First-principles data

amorphous In-Ga-Zn oxide (In:Ga:Zn = 10:1:1), O atom (bonded to 4 In at 2.14 to 2.43 Å), defect-free, quenched sample 6
functional: r²SCAN
remark: such values missed their lab check; a learned potential made the glass; the sign means little, as η is near 1
¹⁷O C_Q: -3.08 MHz
asymmetry ηQ of the quadrupole coupling tensor: 0.90

amorphous In-Zn oxide (In:Zn = 2:1), O atom (bonded to 3 In and 1 Zn at 2.13 to 2.32 Å), defect-free, quenched sample 5
functional: r²SCAN
remark: such values missed their lab check; a learned potential made the glass
¹⁷O C_Q: 4.48 MHz
asymmetry ηQ of the quadrupole coupling tensor: 0.56

glassy Ga2O3, O atom (bonded to 3 Ga; 3.47 Å from the defect) at an O vacancy holding one H (charge +1; as H on metal; the missing O was bonded to 3 Ga; nearest metals Ga at 1.8 Å, Ga at 2.1 Å, Ga at 2.4 Å, Ga at 3.2 Å and Ga at 3.5 Å)
functional: HSE06 on r²SCAN geometries
remark: such values missed their lab check; a learned potential made the glass
¹⁷O C_Q: 4.85 MHz

a-InGaZnO (In:Ga:Zn = 1:4:1), O atom (bonded to 3 In and 1 Ga; 2.83 Å from the defect) at an O vacancy (charge 0; the missing O was bonded to 2 Ga; nearest metals Ga at 1.7 Å, Ga at 1.7 Å, Zn at 2.7 Å, Ga at 2.9 Å and Zn at 3.1 Å)
functional: HSE06 on r²SCAN geometries
remark: such values missed their lab check; a learned potential made the glass
¹⁷O C_Q: 2.36 MHz

amorphous In-Ga-Zn oxide (In:Ga:Zn = 1:2:1), O atom (bonded to 1 In and 2 Ga at 1.85 to 2.10 Å), defect-free, quenched sample 6
functional: r²SCAN
remark: such values missed their lab check; a learned potential made the glass
¹⁷O C_Q: 6.94 MHz
asymmetry ηQ of the quadrupole coupling tensor: 0.06

amorphous gallium-zinc oxide (2:1 Ga:Zn), O atom (bonded to 2 Ga and 1 Zn; 3.35 Å from the defect) at an O vacancy (charge +2; the missing O was bonded to 2 Ga and 1 Zn; nearest metals Ga at 1.9 Å, Ga at 2.1 Å, Zn at 2.5 Å, Ga at 3.4 Å and Ga at 3.5 Å)
functional: LAK on r²SCAN geometries
remark: such values missed their lab check; a learned potential made the glass
¹⁷O C_Q: 5.67 MHz

amorphous indium-gallium oxide (2:1 In:Ga), O atom (bonded to 3 In and 1 Ga; 2.65 Å from the defect) at an O vacancy holding one H (charge -1; as H on metal; the missing O was bonded to 2 In and 1 Ga; nearest metals In at 1.6 Å, Ga at 1.8 Å, In at 2.2 Å, In at 3.5 Å and In at 3.5 Å)
functional: LAK on r²SCAN geometries
remark: such values missed their lab check; a learned potential made the glass; it may ionize in a larger cell; metals trap two of the electrons, and in HSE06 such forms are almost never as stable as charge +1
¹⁷O C_Q: 2.04 MHz

a-InGaZnO (In:Ga:Zn = 1:1:4), O atom (neighbours Zn at 1.94 Å (which has 5 O), Zn at 2.02 Å (4 O), In at 2.08 Å (5 O), Zn at 2.19 Å (4 O); 2.21 Å from the defect) at an O vacancy with one H 4.2 Å away (charge -1; as H on metal; the missing O was bonded to 1 In and 3 Zn; the metals nearest to the vacant site are Ga at 1.5 Å, In at 1.8 Å, Zn at 2.5 Å, Zn at 2.6 Å and Zn at 3.3 Å)
functional: HSE06 on r²SCAN geometries
remark: such values missed their lab check; a learned potential made the glass; metals trap two of the electrons, and in HSE06 such forms are almost never as stable as charge +1
¹⁷O C_Q: 3.74 MHz
asymmetry ηQ of the quadrupole coupling tensor: 0.34